Calculated properties

Calculations on PtCo5MoTa (space group P4/mmm) with PBEsol yield a lowest ω_opt(Γ) (< 0 if imaginary) of 109.1 cm-1.
With PBE0, we obtain for AlAgMg2Se4 (space group I-42m) a computed minimum vertical band gap of 3.567 eV.
With LDA, we obtain for MnAl6Ga2 (space group P-62m) (remark: without LO-TO splitting) a highest Γ-point phonon frequency of 333 cm-1.
With PBEsol, we obtain for In8Ga3 (space group C2/m) an atomic volume of 23.2 Å^3/atom.
Calculations on GeBiSe3 (space group R-3) with HSE06+D3 yield a ρ of 6.047 g/cc, a nearest-neighbor distance averaged over all atoms of 2.486 Å, an a of 6.864 Å and an average Ge-site bond length (4 nearest neighbors) of 2.369 Å.
Calculations on In2CdSiO6 (space group R3) (uniaxial [0001] strain of +3%) with r2SCAN yield an average Poisson strain of -0.635 %.
Calculations on Pd4In3Sn3 (space group Pm) with PBEsol yield an atomic volume of 20.1 Å^3/atom.
With PBEsol, we obtain for Pd2F5 (space group C2/c) a computed electronic band gap of 0.00 eV.